Calculated properties

DFT (r2SCAN) run on Nb10Ge7 (P-31m, no. 162), C at an interstitial site finished: binding energy of one added C atom = 0.01 eV, volume that one added C atom takes up = 2.5 Å³, change of the cell's net moment with one C atom added = 0.00 μB
DFT (PBEsol) run on Pd7B3 (P63mc, no. 186), C at an interstitial site finished: binding energy of one added C atom = -2.56 eV, volume that one added C atom takes up = 9.0 Å³, change of the cell's net moment with one C atom added = 0.00 μB